We ran DFT-PBE on the (100) face of Ge5Si in I-4m2, no. 119 (6.1 Å layer with hydrogen surface passivation) and found that its nucleus-to-nucleus film thickness excluding hydrogen atoms is 3.981 Å and its d_min (non-H atoms only) is 2.413 Å.

We ran DFT-PBEsol on the (100) surface of SiGe in I-4m2 (5.9 Å film, hydrogen-capped) and found that its nucleus-to-nucleus film thickness excluding hydrogen atoms is 3.913 Å and its d_min (non-H atoms only) is 2.347 Å.